DFT results

Calculations on the initial uptake of tetrakis(dimethylamido)hafnium after the inhibitor (dimethylamino)trimethylsilane (100 Pa; a layer with a one-molecule gap in each cell wherever it stays) on bare W(110) versus amorphous TiO2 with 4.1 OH per nm² (precursor at 10 Pa) with transition-state theory on rev-vdW-DF2//r2SCAN+rVV10 (no better than guessing on published processes) (remark: this method missed its lab check on sticking probabilities; first steps on ideal surfaces, not a film's selectivity; one patch of a glass that a learned potential made; the limits are for a further step that takes 1 s or no time; this approach missed its lab check on selectivity; uptake on TiO2 may be too low; uptake on W(110) may be too high) yield a lower bound on the base-10 logarithm of the uptake rate on W(110) relative to TiO$_2$ at 150 °C of 0.0, a lower bound on the base-10 logarithm of the uptake rate on W(110) relative to TiO$_2$ at 250 °C of 0.0, a lower bound on the base-10 logarithm of the uptake rate on W(110) relative to TiO$_2$ at 350 °C of 0.0, an upper bound of log_10(r_W(110)/r_TiO$_2$), r = uptake rate, at 150 °C of 2.5, an upper bound of log_10(r_W(110)/r_TiO$_2$), r = uptake rate, at 250 °C of 3.9 and an upper bound of log_10(r_W(110)/r_TiO$_2$), r = uptake rate, at 350 °C of 4.9.